{"compound": "(-103) TB in monoclinic HfO₂", "method": "GGA-PBEsol", "remark": "not checked against measurements; a lower structure may exist; may depend on the cell's size", "grain boundary energy [J/m²]": 1.512}
{"compound": "(107)[010] symmetric tilt GB in C11b-structure MoSi₂", "method": "r²SCAN", "remark": "not checked against measurements", "grain boundary energy [J/m²]": 2.127, "excess volume per area [Å]": 0.28}
{"compound": "Σ67 (337)[1-10] symmetric tilt grain boundary in fcc Ir", "method": "r²SCAN", "remark": "this method missed its lab check", "grain boundary energy [J/m²]": 1.389, "excess volume per area [Å]": 0.25}
{"compound": "the asymmetric 70.5° tilt grain boundary about [110], (0 0 1)/(-2 2 1) in bcc Mo", "method": "RPBE", "remark": "not checked against measurements", "grain boundary energy [J/m²]": 1.25}
{"compound": "asymmetric 52.2° grain boundary (5 -11 3)/(-5 -9 7) (Σ31) in CsCl-type NiAl", "method": "r²SCAN", "remark": "not checked against measurements; may depend on the cell's size", "grain boundary energy [J/m²]": 1.28}
{"compound": "asymmetric 43.2° grain boundary (5 -8 4)/(-10 -2 1) (Σ35) in fcc Rh", "method": "RPBE", "remark": "not checked against measurements", "grain boundary energy [J/m²]": 1.55}
{"compound": "(11-22)[1-100] symmetric tilt grain boundary in hcp Os", "method": "RPBE", "remark": "the same calculation in r2SCAN missed its lab check", "grain boundary energy [J/m²]": 0.831}
{"compound": "the Σ13 (320)[001] symmetric tilt grain boundary in bcc Ta", "method": "r²SCAN", "remark": "this method missed its lab check", "grain boundary energy [J/m²]": 1.253, "excess volume per area [Å]": 0.18}
{"compound": "Σ = 17 symmetrical [001] tilt boundary on the (530) plane in f.c.c. silver", "method": "RPBE", "remark": "the same calculation in r2SCAN missed its lab check", "grain boundary energy [J/m²]": 0.424}
{"compound": "the asymmetric 77° grain boundary (9 -5 -4 -3)/(-3 8 -5 -7) in hcp Ru", "method": "GGA-PBEsol", "remark": "not checked against measurements", "grain boundary energy [J/m²]": 1.97}
{"compound": "the Σ43 (761)[-111] symmetric tilt grain boundary in bcc Nb", "method": "GGA-PBEsol", "remark": "the same calculation in r2SCAN missed its lab check", "grain boundary energy [J/m²]": 0.808}
{"compound": "Σ3 [1-10] (22-1)/(001) asymmetric tilt boundary in CsCl-type IrAl", "method": "GGA-PBEsol", "remark": "not checked against measurements", "grain boundary energy [J/m²]": 1.038}
{"compound": "Σ77 (645)[11-2] symmetric tilt grain boundary in diamond-cubic Si", "method": "r²SCAN", "remark": "not checked against measurements; may depend on the cell's size", "grain boundary energy [J/m²]": 0.838, "excess volume per area [Å]": 0.11}
{"compound": "Σ3 (11-1)/(-1-15)[1-10] asymmetric tilt GB in B1-TaC", "method": "GGA-PBEsol", "remark": "not checked against measurements", "grain boundary energy [J/m²]": 2.092}
{"compound": "(30-34) twin boundary in WC-type WC", "method": "r²SCAN", "remark": "not checked against measurements; a lower structure may exist", "grain boundary energy [J/m²]": 3.455, "excess volume per area [Å]": 0.28}
{"compound": "the Σ19 (32-50) twin boundary in WC-type MoP", "method": "RPBE", "remark": "not checked against measurements", "grain boundary energy [J/m²]": 1.092}
{"compound": "the Σ75 (7-51)[11-2] symmetric tilt grain boundary in fluorite CoSi2", "method": "GGA-PBEsol", "remark": "not checked against measurements; may include another fault beside the boundary; a lower structure may exist; may depend on the cell's size", "grain boundary energy [J/m²]": 1.128}
{"compound": "(021) twin grain boundary in MnP-structure NiSi", "method": "GGA-PBEsol", "remark": "not checked against measurements", "grain boundary energy [J/m²]": 1.197}
{"compound": "asymmetric 71° grain boundary (1 0 1)/(-4 3 -5) in D022 Al3Ti", "method": "RPBE", "remark": "not checked against measurements", "grain boundary energy [J/m²]": 1.24}
{"compound": "diamond-structure C asymmetric tilt GB (Σ = 3, GB planes (55-7) and (-1-13), tilt axis [1-10])", "method": "r²SCAN", "remark": "not checked against measurements; a lower structure may exist; may depend on the cell's size", "grain boundary energy [J/m²]": 2.566, "excess volume per area [Å]": 0.31}
{"compound": "(21-32) twin grain boundary in AlB₂-structure TiB₂", "method": "RPBE", "remark": "not checked against measurements", "grain boundary energy [J/m²]": 3.342}
{"compound": "Σ3 (22-1)/(001)[1-10] asymmetric tilt GB in B1-ZrN", "method": "GGA-PBEsol", "remark": "not checked against measurements; a lower structure may exist", "grain boundary energy [J/m²]": 2.087}
{"compound": "Σ41 (443)[1-10] symmetric tilt grain boundary in fcc Cu", "method": "r²SCAN", "remark": "this method missed its lab check; a lower structure may exist; may depend on the cell's size", "grain boundary energy [J/m²]": 0.629, "excess volume per area [Å]": 0.28}
{"compound": "Σ9 (114)[1-10] symmetric tilt grain boundary in CsCl-type RhAl", "method": "GGA-PBEsol", "remark": "not checked against measurements", "grain boundary energy [J/m²]": 1.360}